Simulation summary

[ωB97X-D3(BJ)] transition state for the gas-phase addition reaction RuO4 + NH3 → RuO2(NH2O)(OH), singlet PES: r_H–N (breaking bond) = 1.06 Å, Mayer bond order for the H-N bond being cleaved = 0.85, H-O distance (forming bond) = 1.58 Å, Mayer's bond order for the nascent hydrogen-oxygen bond = 0.16, N-O distance (forming bond) = 1.81 Å, Mayer's bond order for the nascent nitrogen-oxygen bond = 0.50
[ωB97X-D3(BJ)] C6H5NH2···Si(OH)(OSiH3)3 reactant complex on the gas-phase pathway to H2O + Si(OSiH3)3(NHC6H5), singlet; second reactant: a molecular model of a lone silanol; surface modeled: silica: d(H–N) for the bond broken by the reaction = 1.01 Å, Mayer bond order of the H–N bond broken in the reaction = 0.95, d(Si–O) for the bond broken by the reaction = 1.64 Å, Mayer bond order of the Si–O bond broken in the reaction = 1.28, r(H–O) for the bond made in the reaction = 2.23 Å, Mayer bond order of the H–O bond formed in the reaction = 0.00
[ωB97X-D3(BJ)] transition state of the gas-phase reaction Mo(CO)5 + SiH3NHSiH3 → MoH(N(SiH3)2)(CO)5, singlet path; second reactant: a molecular model of an imide bridge; surface modeled: silicon nitride: r_H–N (breaking bond) = 1.69 Å, Mayer bond order for the H-N bond being cleaved = 0.14, Mo-H distance (forming bond) = 1.70 Å, Mayer's bond order for the nascent molybdenum-hydrogen bond = 0.57, Mo-N distance (forming bond) = 2.23 Å, Mayer's bond order for the nascent molybdenum-nitrogen bond = 0.48
[ωB97X-D3(BJ)] gas-phase reaction MoO2Br2 + SiH3NHSiH3 → MoO(N(SiH3)2)(OH)Br2, second reactant: a molecular model of an imide bridge; surface modeled: silicon nitride: interatomic distance of the former H–N bond in the product = 4.07 Å, MBO(H···N) for the cleaved bond in the product = 0.00, d(Mo–N) of the new bond in the product = 1.88 Å, MBO(Mo–N) for the new bond in the product = 1.15, d(H–O) of the new bond in the product = 0.96 Å, MBO(H–O) for the new bond in the product = 0.93
[ωB97X-D3(BJ)] HN(CH3)2···Si(OCH3)(OSiH3)3 reactant complex on the gas-phase pathway to Si(OH)(OSiH3)3 + N(CH3)3, singlet; second reactant: a molecular model of a methoxy group; surface modeled: silica: d(H–N) for the bond broken by the reaction = 1.01 Å, Mayer bond order of the H–N bond broken in the reaction = 0.95, d(C–O) for the bond broken by the reaction = 1.42 Å, Mayer bond order of the C–O bond broken in the reaction = 0.87, r(H–O) for the bond made in the reaction = 2.50 Å, Mayer bond order of the H–O bond formed in the reaction = 0.00
[ωB97X-D3(BJ)] addition channel of the gas-phase MoOF4 + NH3 reaction leading to Mo(NH2)(OH)F4: interatomic distance of the former H–N bond in the product = 3.70 Å, MBO(H···N) for the cleaved bond in the product = 0.00, d(Mo–N) of the new bond in the product = 1.91 Å, MBO(Mo–N) for the new bond in the product = 1.34, d(H–O) of the new bond in the product = 0.97 Å, MBO(H–O) for the new bond in the product = 0.92
[ωB97X-D3(BJ)] pre-reactive complex for HN(CH3)2 + cyclo-(NHSiH2NHSiH2) → CH3N(CH3)SiH2NHSiH2NH2 (gas phase), singlet; second reactant: a molecular model of a silazane ring of two Si; surface modeled: silicon nitride: d(H–N) for the bond broken by the reaction = 1.01 Å, Mayer bond order of the H–N bond broken in the reaction = 0.96, d(Si–N) for the bond broken by the reaction = 1.75 Å, Mayer bond order of the Si–N bond broken in the reaction = 1.00, r(H–N) for the bond made in the reaction = 2.82 Å, Mayer bond order of the H–N bond formed in the reaction = 0.00
[ωB97X-D3(BJ)] transition state of the gas-phase addition MoO2(acac)2 + NH3 → MoO(acac)2(NH2)(OH), singlet path; acac: acetylacetonate: r_H–N (breaking bond) = 1.33 Å, Mayer bond order for the H-N bond being cleaved = 0.38, Mo-N distance (forming bond) = 2.20 Å, Mayer's bond order for the nascent molybdenum-nitrogen bond = 0.80, H-O distance (forming bond) = 1.15 Å, Mayer's bond order for the nascent hydrogen-oxygen bond = 0.56
[ωB97X-D3(BJ)] transition state of the gas-phase reaction Hf(N(CH3)2)3Cp + SiH3OH → Hf(N(CH3)2)2(OSiH3)Cp + HN(CH3)2, singlet path; second reactant: a molecular model of a lone silanol, in its smallest model; surface modeled: silica: H-N distance (forming bond) = 1.68 Å, Mayer's bond order for the nascent hydrogen-nitrogen bond = 0.11
[ωB97X-D3(BJ)] product complex of the gas-phase reaction Zr(N(CH3)2)4 + Si(OH)(NH2)3 → Zr(OSi(NH2)3)(N(CH3)2)3 + HN(CH3)2, singlet; second reactant: a molecular model of a silanol on nitride; surface modeled: silicon nitride: r(H–N) for the bond made in the reaction = 1.02 Å, Mayer bond order of the H–N bond formed in the reaction = 0.94
[ωB97X-D3(BJ)] product complex of the gas-phase reaction Si(CH3)3(N(CH3)2) + HOSiH2OSiH2OH → Si(CH3)3(OSiH2OSiH2OH) + HN(CH3)2, singlet; second reactant: a molecular model of a pair of neighbouring silanols; surface modeled: silica: r(H–N) for the bond made in the reaction = 1.02 Å, Mayer bond order of the H–N bond formed in the reaction = 0.95
[ωB97X-D3(BJ)] the transition state of the gas-phase reaction Si(CH3)3(NHSi(CH3)3) + Si(OH)(NH2)3 → Si(CH3)3(OSi(NH2)3) + Si(CH3)3(NH2), singlet path; second reactant: a molecular model of a silanol on nitride; surface modeled: silicon nitride: H-N distance (forming bond) = 1.08 Å, Mayer's bond order for the nascent hydrogen-nitrogen bond = 0.74
[ωB97X-D3(BJ)] the product complex of the gas-phase silylation Ir(Me-amd)(CO)2 + SiH4 → Ir(SiH3)(CO)2 + HMe-amd, singlet; HMe-amd: N,N'-dimethylacetamidine, Me-amd: N,N'-dimethylacetamidinate: r(H–N) for the bond made in the reaction = 1.02 Å, Mayer bond order of the H–N bond formed in the reaction = 0.92
[ωB97X-D3(BJ)] reactant complex of the gas-phase reaction Hf(N(CH3)2)3Cp + HOSiH2OSiH2OH → Hf(OSiH2OSiH2OH)(N(CH3)2)2Cp + HN(CH3)2, singlet; second reactant: a molecular model of a pair of neighbouring silanols; surface modeled: silica: r(H–N) for the bond made in the reaction = 1.84 Å, Mayer bond order of the H–N bond formed in the reaction = 0.07
[ωB97X-D3(BJ)] reactant-side complex (gas-phase addition, MoO2Br2 + NH3 → MoO(NH2)(OH)Br2), multiplicity: singlet: d(H–N) for the bond broken by the reaction = 1.02 Å, Mayer bond order of the H–N bond broken in the reaction = 0.96, r(Mo–N) for the bond made in the reaction = 2.29 Å, Mayer bond order of the Mo–N bond formed in the reaction = 0.44, r(H–O) for the bond made in the reaction = 2.81 Å, Mayer bond order of the H–O bond formed in the reaction = 0.00
[ωB97X-D3(BJ)] addition channel of the gas-phase MoO2Cl2 + NH3 reaction leading to Mo(NH2O)(OH)Cl2: interatomic distance of the former H–N bond in the product = 3.88 Å, MBO(H···N) for the cleaved bond in the product = 0.00, d(H–O) of the new bond in the product = 0.97 Å, MBO(H–O) for the new bond in the product = 0.93, d(N–O) of the new bond in the product = 1.41 Å, MBO(N–O) for the new bond in the product = 0.95